Within HSE06 hybrid DFT, the (100) CaGa$_{4}$ surface in I4/mmm (10.8 Å thick film) is found to have a calculated E$_{g}$ of 0.00 eV. A Cs$_{Rb}$ center in Rb$_{2}$AsH in Cmcm (site fraction 1/16) was studied in r2SCAN meta-GGA, where its calculated largest energy gap near the Fermi level equals 1.188 eV and its calculated HOMO-LUMO energy gap ΔE$_{HL}$ equals 1.188 eV. the (100) ordered Ga$_{0.8}$Al$_{0.2}$As surface in Imm2 (4.0 Å thick film) was studied in DFT (PBEsol), where its electron affinity equals 3.71 eV. Within DD-PBE0, a neutral V$_{Br}$ center (site 1 of 2) in K$_{2}$SrSnBr$_{6}$ in R3 (30-atom host supercell) is found to have a calculated HOMO-LUMO energy gap ΔE$_{HL}$ of 2.690 eV, a net μ$_{spin}$ per cell of 1 μB and a highest spin magnetic moment among all atomic sites of 0.389 μB. Ti2NbSb in P4/mmm was studied in DFT (PBEsol), where its enthalpy of formation equals -0.40 eV per atom. A neutral V$_{Cu}$ center in Ti$_{2}$MnPt$_{2}$CuAl$_{2}$ in P$\bar{4}$m2 (relative to the pure elements, supercell of 32 atoms) was studied in HSE06 hybrid DFT (remark: doubtful: it includes the strain energy of another functional's geometry), where its formation energy equals 0.15 eV. RhCoP in P4/nmm was studied in r2SCAN meta-GGA, where its V/N equals 11.8 A^3/atom. Y substituting for Nb (site 2 of 2) in NbSe2 in P63/mmc (1 in 12) was studied in HSE06+D3(BJ), where its electronic density of states near the Fermi level (within about 0.4 eV) equals 0.490 states/eV per atom. A Ta$_{Hf}$ center in vacancy-ordered double perovskite rubidium hexachlorohafnate (site fraction 1/4) was studied in r2SCAN+D3(BJ)-ATM, where its substitutional energy equals 3.52 eV. the (100) AgCuIn$_{2}$Te$_{4}$ surface in I$\bar{4}$2m (9.5 Å thick film) was studied in DFT-LDA, where its IP equals 5.02 eV. MoNiSi in Pnma was studied in r2SCAN+rVV10 (remark: doubtful: it includes the strain energy of another functional's geometry), where its enthalpy of formation equals -0.49 eV per atom. Within r2SCAN meta-GGA, Y$_{2}$Fe$_{2}$CSi$_{2}$ in C2/m is found to have an a of 10.53 angstrom, a unit-cell parameter b of 3.914 angstrom and a unit cell dimension c of 6.732 angstrom. Within DFT-LDA, the (110) surface of B2 ScIr in Pm-3m (6.8 Å film) (remark: doubtful: it includes the strain energy of another functional's geometry) is found to have a surface energy per unit area of 2.32 J m-2. Within HSE06+D3, As3PSe6 in Cm is found to have a calculated E$_{g}$ of 1.19 eV. Within r2SCAN meta-GGA, the (110) surface of La2O in P4/mmm (5.1 Å film) is found to have an average nearest-neighbor distance ⟨d$_{NN}$⟩ of 2.529 angstrom, a height difference between the highest and lowest nuclei in the film of 2.841 angstrom and a shortest interatomic distance of 2.508 angstrom. Within vdW-DF-cx, an Au$_{Ag}$ center in Ca$_{2}$AgIn in Fm$\bar{3}$m (site fraction 1/8) is found to have an electronic density of states near the Fermi level (within about 0.4 eV) of 0.633 states/eV per atom. Within HSE06 hybrid DFT, Cu substituting for Ag in AgAsO3 in R-3 (1 in 8) (remark: doubtful: it includes the strain energy of another functional's geometry) is found to have a substitutional energy of -0.19 eV. Within DFT (PBEsol), a neutral V$_{Pd}$ center (11-fold site) in Pd$_{7}$AgSe$_{2}$ in I4/mmm (relative to the pure elements, supercell of 30 atoms) is found to have a formation energy of 0.74 eV. The (100) surface of TiNbSb in I4mm (7.0 Å film) was studied in vdW-DF3-opt2, where its WF equals 4.03 eV. Within r2SCAN meta-GGA, CsPS$_{3}$ in Immm is found to have a G$_{Hill}$ of 5.07 GPa, a Young's modulus (Voigt–Reuss–Hill average) of 12.88 GPa, a polycrystalline Poisson's ratio ν (Hill average) of 0.271, a longitudinal sound velocity v$_{l}$ (polycrystalline) of 2.424 km s⁻¹, a v$_{t}$ (polycrystal) of 1.359 km s⁻¹ and an elastic Debye temperature θ$_{D}$ of 142.6 K. The (110) surface of GdPtSi in I41md (7.2 Å film) was studied in r2SCAN meta-GGA, where its magnetization M equals 2.44 μ_B/atom. A neutral V$_{Au}$ center in ScNi$_{4}$Au in F$\bar{4}$3m (relative to the pure elements, supercell of 24 atoms) was studied in SevenNet-0 (machine-learned potential), where its formation energy equals 1.70 eV. the (010) ordered Sn$_{0.5}$Ge$_{0.5}$Se$_{0.5}$Te$_{0.5}$ surface in R3m (10.4 Å thick film) was studied in AM05, where its IP equals 4.39 eV. Within HSE06 hybrid DFT, the (100) plutonium oxide chloride surface in P4/nmm (7.9 Å thick film) (remark: doubtful) is found to have a calculated E$_{g}$ of 2.66 eV. Within PBEsol+DMFT, the (110) Mn$_{2}$Ag$_{2}$AsS$_{6}$ surface in C2/m (5.1 Å thick film) (remark: not the ground state) is found to have a largest screened d-shell local moment in the paramagnetic phase of 3.766 μB and a maximum short-time (τ = 0) d-shell moment of 3.911 μB. Within DFT-LDA, the (11-20) surface of wurtzite GaP in P63mc (3.8 Å film) (remark: doubtful: it includes the strain energy of another functional's geometry) is found to have a surface energy per unit area of 0.80 J m-2. Experiment gives GaP (F-43m) a surface energy of 0.94 J/m² ((110) face, fracture energy, fracture experiments). Within r2SCAN meta-GGA, the (110) surface of V3Au2 in I4/mmm (6.5 Å film) is found to have an average nearest-neighbor distance ⟨d$_{NN}$⟩ of 2.532 angstrom, a height difference between the highest and lowest nuclei in the film of 4.525 angstrom and a shortest interatomic distance of 2.418 angstrom. In5GaP6 in C2 was studied in HSE06 hybrid DFT, where its calculated largest energy gap near the Fermi level equals 1.510 eV and its calculated HOMO-LUMO energy gap ΔE$_{HL}$ equals 1.510 eV. Within r2SCAN meta-GGA, Ge substituting for P in Na3InP2O8 in C2/m (1 in 8) is found to have a net μ$_{spin}$ per cell of 1 μB and a highest spin magnetic moment among all atomic sites of 0.658 μB. Within DFT (PBEsol), NaIrS$_{2}$ in P$\bar{3}$m1 is found to have a V/N of 17.8 A^3/atom. CrMnRuAs in F$\bar{4}$3m was studied in PET-OMat-S (machine-learned potential), where its G$_{Hill}$ equals 70.08 GPa, its Young's modulus (Voigt–Reuss–Hill average) equals 177.8 GPa, its C$_{11}$ equals 208.3 GPa, its C$_{12}$ equals 88.07 GPa, its C$_{44}$ equals 77.65 GPa and its polycrystalline Poisson's ratio ν (Hill average) equals 0.269. A (100) thin film of ZrTiAs (film thickness ~8 Å) was studied in DFT (PBEsol), where its electronic density of states near the Fermi level (within about 0.2 eV) equals 1.065 states/eV per atom.